DFT results

With r2SCAN+rVV10, we obtain for Ca$_{2}$Sc$_{2}$Bi$_{2}$As (space group I4/mmm, tetragonal) a density of states at the Fermi level of 0.67 per eV per atom.